Calculated properties

Crystal & Space group & Case & Functional & Remark & Result \\
\hline
isolated neutral Ba–Lu diatomic system & - & lowest-energy state found, zero impact parameter, as a function of c.m. collision energy & scalar-relativistic PBE0 & not checked against measurements & distance of closest approach r_0 at E = 1000 eV 0.745 Å; distance of closest approach r_0 at E = 3000 eV 0.551 Å \\
O vacancy with added N near the amorphous SiO2/amorphous InGaZnO4 interface (model 2) & - & d_int = 5.7 Å (in a-SiO2, from interface #1) & r²SCAN & one site in one model; shallow levels aren't counted & q for E_VBM ≤ E_F ≤ E_CBM in a-InGaZnO4 0.00 e \\
TiO2 in its rutile form & - & (001) film, 0% epitaxial strain, I212121 structure & PBEsol & not checked against measurements; its symmetry isn't settled & ΔE_strain relative to the unstrained structure 0.0 meV per formula unit; ⟨σ_∥⟩ (tension positive) 0.0 GPa \\
the aqueous equilibrium [Si(OH)4] + C4H6O6 ⇌ [Si(C4H5O6)(OH)3] + H2O & - & ligand, in any protonation state: L-tartrate & r2SCAN-D4/SMD//B3LYP-D4 with no outer waters & not checked against measurements, and ωB97M-V/SMD's mean absolute error on binding constants is 8.1 log units & base-10 logarithm of the equilibrium constant at 25 °C -2.2 \\
surface step CH3CC* + O* → CH2CC* + OH* on the (321) face of molybdenum & - & - & rev-vdW-DF2 & this method missed its lab check & activation barrier from reactants adsorbed at infinite separation 1.41 eV \\
aqueous cleavage of the Si-Si bond of SiH(OSiH3)(SiH3)-SiH3 (a cluster model of silicon's native oxide) by water & - & neat H₂O, associative path, 3 added explicit H₂O & ωB97M-V/C-PCM//B3LYP-D4 & this method missed its lab check; in ωB97M-V/SMD it lies below a neighboring minimum, so is no barrier from that side & Gibbs free energy of the second transition state (H transfer) relative to the separated reactants at 25 °C 92.7 kJ mol⁻¹ \\
hydroxylated β-Ga2O3(010) with a terminal-OH coverage of 5.8 per nm² and a bridging-OH coverage of 5.8 per nm² & - & reaction O-H* + SnI4 → O-SnI3* + HI (first ligand exchange), 1.37 nm² supercell & rev-vdW-DF2//r2SCAN+rVV10 & r2SCAN+rVV10 missed its lab check on barriers; a higher saddle may lie on the way & transition-state energy relative to an intermediate 0.85 eV; TS energy vs. separated reactants -0.24 eV; reverse barrier from an intermediate 0.74 eV; maximum uphill energy along the full pathway through desorption, from any state to any later one 1.17 eV \\
In(EtCp) adsorbed on α-cristobalite SiO2(101) with 4.9 single silanols per nm² & - & 0.61 intact molecules per nm² & r2SCAN+rVV10 & this method missed its lab check & adsorption energy, defined as E(adsorbate/surface) − E(surface) − E(free adsorbate) -0.76 eV \\
amorphous In-Zn-O with In:Zn = 1:1 & - & O atom (neighbours Zn at 1.90 Å (which has 4 O), Zn at 1.96 Å (4 O), In at 2.18 Å (5 O), In at 2.44 Å (6 O); 1.56 Å from the defect) at an O vacancy (charge +2; the missing O was bonded to 3 In and 2 Zn; nearest metals In at 2.0 Å, In at 2.4 Å, Zn at 2.5 Å, Zn at 2.7 Å and In at 2.7 Å), broadened by 1 eV, energy scale aligned to the experimental peak of ZnO & LAK with a full core hole on r2SCAN geometries & such values missed their lab check; a learned potential made the glass & leading-edge position of the O K-edge XAS at σ_abs = 0.25 Mb 531.54 eV; center of gravity of the O K-edge absorption from 528 to 548 eV 538.28 eV; energy position of peak 1 of 2 in the O K-edge X-ray absorption near-edge structure 533.0 eV; energy of the 2nd of 2 peaks in the O K-edge XANES 537.6 eV \\
hydroxylated (0001) surface of α-Al2O3 with a bridging OH coverage of 15.3 per nm² & - & ordered monolayer of the aminosilane C22H49NSi (O-H* + R-SiMe2(NMe2) → O-SiMe2R* + HNMe2, R = octadecyl) & optB88-vdW on rev-vdW-DF2 geometries & not checked against measurements; a small difference, which magnifies errors & ΔE_rxn per additional molecule for a coverage change from 2.04 to 2.56 nm⁻² (exothermic if negative) -2.6 eV; ΔE_rxn per additional molecule for a coverage change from 2.56 to 3.41 nm⁻² (exothermic if negative) 1.2 eV \\
gaseous OsO4 & - & - & ωB97X-D3(BJ) & - & permanent dipole moment 0.00 D \\
ligand-exchange intermediate for RhCl(CO)2(g) + SiH(CH3)3(g) → RhH(CO)2(g) + SiCl(CH3)3(g) & - & 2S+1 = 1, sole reacting bonds present: Rh–Cl (reactant side), Rh–H (product side) & PBE0-D3(BJ)//ωB97X-D3(BJ) & not checked against measurements & H − H(separated reactants) at 298 K -93.4 kJ mol⁻¹ \\
bare W(110) & - & reaction [C2H3O2]* + Hf(OtBu)4 → OtBu* + [C2H3O2]Hf(OtBu)3* (Hf(OtBu)4 = tetrakis(tert-butoxo)hafnium) at a full inhibitor layer of acetic acid (bound by AcOH → C2H3O2* + ½ H2; 7.4 per nm²), 1.48 nm² cell, gas at 10 Pa & transition-state theory on optB88-vdW//r2SCAN+rVV10 & not checked against measurements; a surface atom is drawn up, over an unknown barrier; from a constrained structure, not a true saddle; the final products' energy is unknown; with estimated vibrations & log10(net TOF / s⁻¹) at 150 °C, without competing reactions -91.2; log10(net TOF / s⁻¹) at 250 °C, without competing reactions -75.2; log10(net TOF / s⁻¹) at 350 °C, without competing reactions -64.3 \\
gas-phase dissociative electron attachment e⁻ + AsMe2(iPr) → AsMe(iPr)⁻ + CH3 & - & - & ωB97M-V//ωB97X-D3(BJ) & not checked against measurements & E_th (thermochemical, 0 K) 1.99 eV \\
Si-I & - & point defect Mg_Si, charge +1, spin 3/2, about Td symmetry, nucleus: Si with 4 Si at 2.35 to 2.36 Å, 7.73 Å from the atom with the most spin, mean of 12 alike & r2SCAN on HSE06 geometries & a mean over unlike nuclei or directions & Voronoi spin population of the atom 0.016 electrons \\
ligand-exchange pathway from NbBr5 + Al(CH3)3 to Nb(CH3)Br4 + Al(CH3)2Br in the gas phase & - & - & transition-state theory with Eckart tunneling on r2SCAN-D4//ωB97X-D3(BJ) & not checked against measurements; one step's saddle wasn't found in DFT; overstated, as the saddle lies below the reactants & common logarithm of the high-pressure limiting rate coefficient in cm³ molecule⁻¹ s⁻¹ at 100 °C -10.4; common logarithm of the high-pressure limiting rate coefficient in cm³ molecule⁻¹ s⁻¹ at 200 °C -11.4; common logarithm of the high-pressure limiting rate coefficient in cm³ molecule⁻¹ s⁻¹ at 300 °C -12.1; common logarithm of the high-pressure limiting rate coefficient in cm³ molecule⁻¹ s⁻¹ at 400 °C -12.6 \\
gas-phase silylation Rh(acac)(cod) + Si2H6 → Rh(SiH3)(cod) + SiH3OC(CH3)(CHC(CH3)(O)) & - & acac: acetylacetonate, cod: 1,5-cyclooctadiene & PBE0-D3(BJ)//ωB97X-D3(BJ) & not checked against measurements; a far lower saddle may exist & singlet TS enthalpy at 298 K with respect to the isolated reactants (step 1 of 2) 42.7 kJ mol⁻¹ \\
Al-doped Ge (Fd-3m, 6.8×10²⁰ cm⁻³, 1.56 at.% substitutional Al) & - & periodic neutral impurities, r2SCAN lattice of the undoped host, spin-orbit coupling neglected, conduction band minimum taken at the L point & LAK on r2SCAN geometries & not checked against measurements & E_F depth below E_V (undoped host in the RBA, same hole density p) 0.322 eV; g(E_F) of the undoped host in the rigid-band model at equal hole concentration 3.5e+21 per eV per cm³ \\
amorphous In-Ga-Zn-O (In:Ga:Zn = 1:2:1) & - & O atom (neighbours Ga at 1.84 Å (which has 5 O), Ga at 1.89 Å (5 O), In at 2.13 Å (6 O); 2.68 Å from the defect) at an O vacancy holding two H (charge 0; as two H on metals; the missing O was bonded to 1 Ga and 3 Zn; nearest metals Zn at 1.7 Å, Zn at 1.9 Å, Zn at 1.9 Å, Ga at 2.4 Å and In at 3.5 Å) & HSE06 ΔSCF on r2SCAN geometries & not checked against measurements; a learned potential made the glass; includes a lasting rearrangement of the glass & O 1s BE shift vs. mean O BE of the defect-free film -0.80 eV \\
amorphous WO3 with 4.1 OH/nm² (model of the native oxide on W) & - & MoCl5 adsorbed, surface cell area 1.46 nm² & optB88-vdW//r2SCAN+rVV10 & not checked against measurements; one patch of a glass that a learned potential made & ΔE_ads for the molecularly adsorbed state (negative = stable) -1.45 eV \\
HfSi2 & Cmcm & point defect Hf_Si, 4-fold Wyckoff position with m2m site symmetry, lowest form of this kind found & PBEsol + dilute-defect thermodynamics & not checked against measurements & apparent defect formation energy at 300 °C, stoichiometric composition 3.30 eV; effective formation energy at 300 °C with 0.2 at.% excess Hf 0.82 eV; effective formation energy at 300 °C with 0.2 at.% excess Si 4.54 eV \\
gas-phase reaction SiF4(NMe3) → SiF4 + NMe3 & - & - & PBE0-D3(BJ) & - & r(Si-N), leaving ligand, reactant geometry 2.113 Å; total bond order to the leaving ligand (Wiberg-Mayer analysis) 0.37; relaxed force constant of the breaking bond 62 N/m; q_Bader(LG), reactant (LG = leaving group) 0.10 e; electronic dissociation energy to frozen fragments 166 kJ mol⁻¹ \\
amorphous In-Ga-Zn oxide (In:Ga:Zn = 4:2:3) & - & O atom (bonded to 2 In and 1 Ga; 3.41 Å from the defect) at an O vacancy holding one H (charge +1; as H on metal; the missing O was bonded to 2 In and 1 Ga; nearest metals Ga at 1.6 Å, In at 2.1 Å, In at 2.9 Å, In at 3.1 Å and Ga at 3.2 Å) & LAK on r2SCAN geometries & such values missed their lab check; a learned potential made the glass & ¹⁷O quadrupole coupling constant (C_Q) 5.29 MHz \\
gas-phase dissociation ZrCl4(C2H4)⁺ (in loosely held pieces) → ZrCl3(C2H4) + Cl⁺ & - & - & ωB97M-V//ωB97X-D3(BJ) & not checked against measurements; DFT may falsely share the charge between the ion's pieces & E_diss at 0 K 7.26 eV \\
gaseous RuMe3⁺ & - & triplet, cation of: trimethylruthenium & ωB97M-V//ωB97X-D3(BJ) & the singlet is spin-contaminated, so the true gap is probably about twice this & singlet–triplet electronic energy gap (E_S − E_T) 0.36 eV \\
reaction CH* → C* + H* on Ru/Si-terminated CsCl-type RuSi(110) & - & - & harmonic transition-state theory on RPBE//rev-vdW-DF2 & the surface itself rearranges & base-10 logarithm of the forward reaction rate constant in s⁻¹ at 200 °C 1.8; base-10 logarithm of the forward reaction rate constant in s⁻¹ at 300 °C 3.8; base-10 logarithm of the forward reaction rate constant in s⁻¹ at 400 °C 5.2; log10(k_rev/s⁻¹) at 300 °C, per site at unit coverages 8.0 \\
adsorbed MoO2Cl2 on tetragonal MoSi2(112) (Si termination, 7.3 O/nm² preadsorbed) & - & supercell area of 1.24 nm² & rev-vdW-DF2 & the surface itself rearranges; an adsorbed state may be short-lived; it may split as it lands; the layer has a lower arrangement that the search missed; may include a further rebuilding of the surface & longest molybdenum-oxygen bond length in the adsorbate 2.12 Å \\
gaseous SnH3(OMe)⁻ & - & doublet, anion of: trihydrido(methoxo)tin & ωB97X-D3(BJ) & the ion is at best metastable & maximum Hirshfeld spin population on a single terminal H atom bonded to the central Sn 0.18; sum of Hirshfeld atomic spin populations over the methoxo ligand 0.20 \\
inward diffusion of C at the Ru(10-10) surface & - & 1.4 C atoms/nm², from its most stable site on the surface to that up to 2.15 Å deep & rev-vdW-DF2 & a lower route may have been missed & overall ΔE‡ (no ZPE correction) 0.95 eV; ΔE_ZPE (transition state minus initial state) -0.01 eV; kinetic prefactor (300 °C) 5.4e+12 s⁻¹ \\
CH3 adlayer on Si-terminated Mo5Si3(110) & - & supercell area of 1.01 nm² & rev-vdW-DF2 & not checked against measurements & integral adsorption energy per adsorbate at 1.0 nm⁻² (negative if bound) -2.36 eV; integral adsorption energy per adsorbate at 3.0 nm⁻² (negative if bound) -2.36 eV; integral adsorption energy per adsorbate at 6.0 nm⁻² (negative if bound) -2.34 eV; integral adsorption energy per adsorbate at 7.0 nm⁻² (negative if bound) -2.28 eV; integral adsorption energy per adsorbate at 9.0 nm⁻² (negative if bound) -2.15 eV; integral adsorption energy per adsorbate at 9.9 nm⁻² (negative if bound) -2.01 eV \\
Gd-substituted wurtzite GaN (16.7% cation-site substitution) & - & (0001) thin film under -1% biaxial strain, one quasirandom Ga40Gd8N48 supercell, monodomain state & PBEsol & not checked against measurements & piezoelectric coefficient e33 0.97 C/m2; piezoelectric coefficient e31 -0.59 C/m2; piezoelectric coefficient e15 -0.40 C/m2; e31,f piezoelectric coefficient of a substrate-clamped film -0.97 C/m2 \\
O vacancy with 2 added F atoms near the amorphous Al2O3/amorphous In3GaZn2O8 interface & - & d_int = 6.7 Å (in a-In3GaZn2O8, from interface #2) & HISS & one site in one model; the defect moves or rebonds away from this site; a lower structure may be missing; not checked against measurements & passivation reaction energy referenced to F2 molecules, with the Fermi level at mid-gap of amorphous In3GaZn2O8 (negative = exothermic) -3.98 eV; passivation energy, 2 HF in and H2 out, exothermic < 0, Fermi level at amorphous In3GaZn2O8 mid-gap 2.10 eV \\